First-principles data

According to r²SCAN+rVV10, Zr2NCl2 (space group No. 164) has a volume of 17.9 Å³ per atom.
According to r2SCAN, WMoCr2Rh6 (space group No. 38) (treated as non-magnetic) has a volume of 13.6 Å³ per atom.
At the r2SCAN level, Nb3Co2Si (space group No. 227) shows a volume of 14.4 Å³ per atom.
At the r2SCAN level, Ag7Cr2F9 (space group P-3) shows a volume of 14.9 Å³ per atom.